- SrCd2F6 [C2/m]: LC-ωPBE calculated Eg (direct) 11.84 eV
- Cd2GeTe4 [I-42m]: GGA-PBEsol incompressibility 25 GPa